[HSE06] AgAlMg2O4 (I-42m): electron effective mass m* = 0.36 mₑ
[PBEsol] AgLiO4Sr2 (P4/mmm): electron effective mass m* = 1.06 mₑ
[PBEsol] Cl4F4K3Rb (Amm2): electron effective mass m* = 1.41 mₑ
[LDA] CsH6IrPb (P3m1): electron effective mass m* = 1.02 mₑ
[HSE06+D3(BJ)] BiCl6Rh (C2): electron effective mass m* = 1.45 mₑ
[r2SCAN+D3(BJ)] BrCsI3OTa (P1): electron effective mass m* = 2.18 mₑ
[rSCAN] Hf2S2Se4Zr (P3m1): electron effective mass m* = 0.63 mₑ
[PBEsol] BaFMgN (P4/nmm): electron effective mass m* = 0.50 mₑ